| crystal | space group | functional | result |
|---|---|---|---|
| lithium dihydrogen phosphate (LiH$_2$PO$_4$) | #9 | r²SCAN | hydrostatic piezoelectric coefficient 0.9 pC/N; largest piezoelectric shear coefficient 12.8 pC/N; largest coupling of a shear thickness vibration 6.3 % |
| Li2Dy3O(BO3)3 | P1 | r²SCAN | hydrostatic piezoelectric coefficient 5.2 pC/N; largest piezoelectric shear coefficient 19.4 pC/N; largest coupling of a shear thickness vibration 7.8 % |
| K$_3$Nb$_3$O$_6$(BO$_3$)$_2$ | #157 | r²SCAN | hydrostatic piezoelectric coefficient 23.4 pC/N; least principal strain coefficient in a field along the polar axis -6.7 pC/N; largest piezoelectric shear coefficient 32.9 pC/N; largest coupling of a shear thickness vibration 25.7 % |
| Li$_2$CdBr$_4$ | #121 | r²SCAN+rVV10 | hydrostatic piezoelectric coefficient 0.0 pC/N; largest piezoelectric shear coefficient 29.5 pC/N; largest coupling of a shear thickness vibration 10.3 % |
| BaCoIO6 | P312 | r²SCAN | hydrostatic piezoelectric coefficient 0.0 pC/N; largest piezoelectric shear coefficient 8.0 pC/N; largest coupling of a shear thickness vibration 2.2 % |
| Na2MgSiS4 | Pc | r²SCAN | hydrostatic piezoelectric coefficient 12.6 pC/N; largest piezoelectric shear coefficient 56.1 pC/N; largest coupling of a shear thickness vibration 25.0 % |
| praseodymium(III) oxide (Pr$_2$O$_3$) | #115 | r²SCAN | hydrostatic piezoelectric coefficient 0.0 pC/N; largest piezoelectric shear coefficient 21.9 pC/N; largest coupling of a shear thickness vibration 7.3 % |
| CsGeBrCl2 | P31 | r²SCAN+rVV10 | hydrostatic piezoelectric coefficient 30.1 pC/N; least principal strain coefficient in a field along the polar axis 6.0 pC/N; largest piezoelectric shear coefficient 20.8 pC/N; largest coupling of a shear thickness vibration 4.7 % |
| SrCaIBr$_3$ | #4 | r²SCAN+rVV10 | hydrostatic piezoelectric coefficient 0.4 pC/N; least principal strain coefficient in a field along the polar axis -2.2 pC/N; largest piezoelectric shear coefficient 4.7 pC/N; largest coupling of a shear thickness vibration 0.3 % |
| NaMoO$_2$(AsO$_4$) | #29 | r²SCAN | hydrostatic piezoelectric coefficient 0.1 pC/N; least principal strain coefficient in a field along the polar axis -0.4 pC/N; largest piezoelectric shear coefficient 0.8 pC/N; largest coupling of a shear thickness vibration 0.0 % |
| K$_2$Na(IO$_3$)$_3$ | #158 | r²SCAN | hydrostatic piezoelectric coefficient 42.1 pC/N; least principal strain coefficient in a field along the polar axis -11.0 pC/N; largest piezoelectric shear coefficient 57.3 pC/N; largest coupling of a shear thickness vibration 21.0 % |
| tantalum oxyphosphate (TaO(PO$_4$)) | #44 | r²SCAN | hydrostatic piezoelectric coefficient 18.4 pC/N; least principal strain coefficient in a field along the polar axis -14.6 pC/N; largest piezoelectric shear coefficient 35.7 pC/N; largest coupling of a shear thickness vibration 33.4 % |